Calculated properties

When Sc₃S₄ [I4/mmm, #139] is calculated with PET-MAD-S 1.6 (machine-learned potential), the Voigt–Reuss–Hill shear modulus is 58.25 GPa, the Young's modulus (Voigt–Reuss–Hill average) is 141.0 GPa, the second-order elastic constant C11 is 193.6 GPa, the second-order elastic constant C12 is 26.82 GPa, the second-order elastic constant C13 is 25.68 GPa and the second-order elastic constant C33 is 185.7 GPa.
We ran MACE-MPA-0 (machine-learned potential) on SrScInSnO6 [R3] and found that its Voigt–Reuss–Hill shear modulus is 57.10 GPa, its Young's modulus (Voigt–Reuss–Hill average) is 149.6 GPa, its second-order elastic constant C11 is 234.4 GPa, its second-order elastic constant C12 is 105.0 GPa, its second-order elastic constant C13 is 79.82 GPa and its second-order elastic constant C33 is 191.3 GPa.
When TaNbPdNi [P4mm] is calculated with PET-OMat-S (machine-learned potential), the Voigt–Reuss–Hill shear modulus is 53.04 GPa, the Young's modulus (Voigt–Reuss–Hill average) is 145.4 GPa, the second-order elastic constant C11 is 223.4 GPa, the second-order elastic constant C12 is 199.1 GPa, the second-order elastic constant C13 is 148.8 GPa and the second-order elastic constant C33 is 253.9 GPa.
When RbKNaRhH₆ [P3m1, #156] is calculated with BLYP, the Voigt–Reuss–Hill shear modulus is 7.79 GPa, the Young's modulus (Voigt–Reuss–Hill average) is 19.16 GPa, the ω_max(Γ) of the simulation cell is 1747 1/cm, the mixing enthalpy with respect to P3̄m1 K₂NaRhH₆ and P3̄m1 Rb₂NaRhH₆ is 1.650 meV atom⁻¹, the Voigt-Reuss-Hill Poisson ratio ν_VRH is 0.230 and the speed of sound (longitudinal, polycrystalline) is 3.118 km s⁻¹.
We ran PET-OMAD-S (machine-learned potential) on VGeSb [I4mm, #107] and found that its Voigt–Reuss–Hill shear modulus is 76.03 GPa, its Young's modulus (Voigt–Reuss–Hill average) is 186.6 GPa, its second-order elastic constant C11 is 203.1 GPa, its second-order elastic constant C12 is 75.65 GPa, its second-order elastic constant C13 is 72.09 GPa and its second-order elastic constant C33 is 182.3 GPa.
When Ta2CuRuNi2Ga2 [C222] is calculated with PET-OMat-S (machine-learned potential), the Voigt–Reuss–Hill shear modulus is 38.33 GPa, the Young's modulus (Voigt–Reuss–Hill average) is 107.7 GPa, the Voigt-Reuss-Hill Poisson ratio ν_VRH is 0.405, the speed of sound (longitudinal, polycrystalline) is 4.544 km s⁻¹, the polycrystalline transverse sound velocity is 1.820 km s⁻¹ and the Debye temperature (elastic) is 254.3 K.
We ran PET-OMat-S+D3(BJ) (machine-learned potential) on BeZn3S2TeSe [Amm2] and found that its Voigt–Reuss–Hill shear modulus is 33.25 GPa, its Young's modulus (Voigt–Reuss–Hill average) is 85.70 GPa, its ω_max(Γ) of the simulation cell is 512.3 1/cm, its mixing enthalpy with respect to Amm2 BeZn₃S₂Se₂ and Amm2 BeZn₃S₂Te₂ is -12.83 meV atom⁻¹, its Voigt-Reuss-Hill Poisson ratio ν_VRH is 0.289 and its speed of sound (longitudinal, polycrystalline) is 4.849 km s⁻¹.
When Hf₄Au₄In₃Ga [P4̄3m, #215] is calculated with MACE-MPA-0 (machine-learned potential), the Voigt–Reuss–Hill shear modulus is 38.16 GPa, the Young's modulus (Voigt–Reuss–Hill average) is 101.9 GPa, the ω_max(Γ) of the simulation cell is 157.6 1/cm, the mixing enthalpy with respect to F4̄3m HfAuIn and F4̄3m HfAuGa is 8.277 meV atom⁻¹, the Voigt-Reuss-Hill Poisson ratio ν_VRH is 0.335 and the speed of sound (longitudinal, polycrystalline) is 3.593 km s⁻¹.